Computed values

GGA-PBEsol predicts that LaB6 in Pm-3m has a density of states within about 0.4 eV of the Fermi level of 0.138 states/eV per atom, a shear modulus (Hill average) of 135.0 GPa, a Young's modulus (Hill average) of 324.1 GPa, a Poisson's ratio (Hill average) of 0.201, a longitudinal speed of sound in a polycrystal of 8.663 km/s and a transverse speed of sound in a polycrystal of 5.301 km/s. As measured, it has a Young's modulus of 478 GPa (CaB6 type) and a Poisson's ratio of 0.2.
vdW-DF2 gives CaClI in C2/m a volume of 36 Å³/atom.